First-principles data

Within HSE06, VIrAl₂ (space group P4/mmm) (remark: without LO-TO splitting) is found to have a highest optical phonon frequency at Γ of 402 cm-1.

Within PBEsol, Ga3Al2N3P2 (space group R3m) (remark: without LO-TO splitting) is found to have a highest optical phonon frequency at Γ of 702 cm-1.